α-cristobalite SiO2(101) with 4.9 single silanols per nm², etch step (*CH2)2(*O)SiF + HF(g) → (*CH2)(*O)SiF2 + *CH3 (HF breaking the Si-C back bond; CH2 in place of two of the site's O neighbours), 1.63 nm² cell / transition-state theory on rev-vdW-DF2//r2SCAN+rVV10 (remark: r2SCAN+rVV10 missed its lab check on barriers) / log10 of the reaction rate per free site (s⁻¹) from the gas at 1 Torr and 25 °C: -23.2 / log10 of the reaction rate per free site (s⁻¹) from the gas at 1 Torr and 250 °C: -12.2 / log10 of the reaction rate per free site (s⁻¹) from the gas at 1 Torr and 600 °C: -6.3 / log10 k (k in s⁻¹) at 25 °C, starting from the adsorbed state: -23.1 / log10 k (k in s⁻¹) at 250 °C, starting from the adsorbed state: -7.9 / log10 k (k in s⁻¹) at 600 °C, starting from the adsorbed state: 0.1
clean Si(001)-2×1, strained by −1.5% in its plane, reaction GeH4(g) → GeH3* + H* (dissociative adsorption) at the two atoms of one dimer (bare Si and bare Si), 2.29 nm² cell / transition-state theory on rev-vdW-DF2//r2SCAN+rVV10 (remark: r2SCAN+rVV10 missed its lab check on barriers) / log10 of the reaction rate per free site in s⁻¹ from the gas at 1 Torr and 400 °C: 2.5 / log10 of the reaction rate per free site in s⁻¹ from the gas at 1 Torr and 600 °C: 2.7 / log10 of the reaction rate per free site in s⁻¹ from the gas at 1 Torr and 800 °C: 2.8 / log10 of the reaction rate per free site in s⁻¹ from the gas at 1 Torr and 1000 °C: 2.9 / log10 k (s⁻¹) for barrier crossing from the adsorbed state, 400 °C: 9.3 / log10 k (s⁻¹) for barrier crossing from the adsorbed state, 600 °C: 10.0